1. Ca2MgO3 in Immm, under 4.5 GPa: r²SCAN+D4 (remark: without LO-TO splitting) maximum zone-center phonon frequency (no LO-TO splitting) 502 1/cm
2. ScZr2MgN in P4/mmm, biaxial ε∥ = +0.8%, (001) plane: HSE06 (remark: without LO-TO splitting) maximum zone-center phonon frequency (no LO-TO splitting) 529 1/cm
3. HfMoS3Te in P3m1, biaxial ε∥ = -0.8%, (0001) plane: r²SCAN+rVV10 (remark: without LO-TO splitting) maximum zone-center phonon frequency (no LO-TO splitting) 394 1/cm
4. CoGe in Pnma, biaxial ε∥ = -2%, (010) plane: r2SCAN (remark: without LO-TO splitting) maximum zone-center phonon frequency (no LO-TO splitting) 310 1/cm
5. C2BrNO in P-1: LDA (remark: without LO-TO splitting) maximum zone-center phonon frequency (no LO-TO splitting) 2269 1/cm
6. MgMoN2 in P63/mmc: r2SCAN (remark: without LO-TO splitting) maximum zone-center phonon frequency (no LO-TO splitting) 793 1/cm
7. Ti2Ag in I4/mmm, -1% uniaxial strain along [100]: EAM (force field) (remark: without LO-TO splitting) maximum zone-center phonon frequency (no LO-TO splitting) 242 1/cm
8. RuPdZn2 in Fm-3m: MACE-MPA-0 (machine-learned potential) (remark: without LO-TO splitting) maximum zone-center phonon frequency (no LO-TO splitting) 181 1/cm
9. RbCrF6 in R-3: HSE06 (remark: without LO-TO splitting) maximum zone-center phonon frequency (no LO-TO splitting) 681 1/cm
10. Mg6SeTe5 in R3, biaxial ε∥ = +2%, (10-10) plane: r2SCAN (remark: without LO-TO splitting) maximum zone-center phonon frequency (no LO-TO splitting) 271 1/cm
11. Bi3O4I in P4/mmm: r²SCAN+D4 (remark: without LO-TO splitting) maximum zone-center phonon frequency (no LO-TO splitting) 498 1/cm
12. NaSrTlCl6 in P312: MACE-MPA-0 (machine-learned potential) (remark: without LO-TO splitting) maximum zone-center phonon frequency (no LO-TO splitting) 225 1/cm
13. TaIrSi in F-43m: rev-vdW-DF2 (remark: without LO-TO splitting) maximum zone-center phonon frequency (no LO-TO splitting) 284 1/cm
14. Ti4AsSiN2 in P-6m2: PBEsol (remark: without LO-TO splitting) maximum zone-center phonon frequency (no LO-TO splitting) 587 1/cm
15. Mg6TeS5 in Cm: rVV10 (remark: without LO-TO splitting) maximum zone-center phonon frequency (no LO-TO splitting) 382 1/cm
16. L12 Ni3Co in Pm-3m: SevenNet-0 (machine-learned potential) (remark: without LO-TO splitting) maximum zone-center phonon frequency (no LO-TO splitting) 296 1/cm
17. Ga5AlN2Sb4 in P3m1: r2SCAN (remark: without LO-TO splitting) maximum zone-center phonon frequency (no LO-TO splitting) 622 1/cm
18. Au3In4 in Cmmm: PBEsol (remark: without LO-TO splitting) maximum zone-center phonon frequency (no LO-TO splitting) 156 1/cm
19. C2H3AgClN in P21/m: r²SCAN+D3(BJ) (remark: without LO-TO splitting) maximum zone-center phonon frequency (no LO-TO splitting) 3119 1/cm
20. SnBi4Se7 in P-3m1: rVV10 (remark: without LO-TO splitting) maximum zone-center phonon frequency (no LO-TO splitting) 168 1/cm
21. ZrTiSnTe6 in P3m1: rVV10 (remark: without LO-TO splitting) maximum zone-center phonon frequency (no LO-TO splitting) 222 1/cm
22. ordered Zr0.5Ti0.5Te2 in P2/m, uniaxial [001] strain of -3%, laterally clamped: r²SCAN+D3(BJ) (remark: without LO-TO splitting) maximum zone-center phonon frequency (no LO-TO splitting) 254 1/cm
23. ordered Si0.5Ge0.5O2 in I-4m2: r2SCAN (remark: without LO-TO splitting) maximum zone-center phonon frequency (no LO-TO splitting) 892 1/cm
24. BiAsTe in C2/m, under 1 GPa: LDA (remark: without LO-TO splitting) maximum zone-center phonon frequency (no LO-TO splitting) 207 1/cm
25. Zn3Se2Te in Imm2, biaxial ε∥ = -3%, (001) plane: r2SCAN (remark: without LO-TO splitting) maximum zone-center phonon frequency (no LO-TO splitting) 226 1/cm
26. beta-Y2Si2O7, biaxial ε∥ = +1%, (001) plane: PBEsol (remark: without LO-TO splitting) maximum zone-center phonon frequency (no LO-TO splitting) 1043 1/cm
27. ordered Ge0.625Si0.375 in Cm: PBEsol (remark: without LO-TO splitting) maximum zone-center phonon frequency (no LO-TO splitting) 401 1/cm
28. KCd2GaSe4 in I-4: r2SCAN (remark: without LO-TO splitting) maximum zone-center phonon frequency (no LO-TO splitting) 225 1/cm
29. ordered Ba0.5Sr0.5AuGaSn2 in Amm2: PBEsol (remark: without LO-TO splitting) maximum zone-center phonon frequency (no LO-TO splitting) 204 1/cm
30. ordered Mg0.5Zn0.5Se in I-42d: PET-OMAD-S (machine-learned potential) (remark: without LO-TO splitting) maximum zone-center phonon frequency (no LO-TO splitting) 286 1/cm
31. BaMgGa2Al in I-4m2: PET-MAD-S 1.6 (machine-learned potential) (remark: without LO-TO splitting) maximum zone-center phonon frequency (no LO-TO splitting) 240 1/cm
32. BaInZn2Ge in Imm2: PBEsol (remark: without LO-TO splitting) maximum zone-center phonon frequency (no LO-TO splitting) 195 1/cm